Simulation summary

Within r2SCAN, ScGa2RhO6 in R-3m is found to have a calculated energy band gap of 2.06 eV.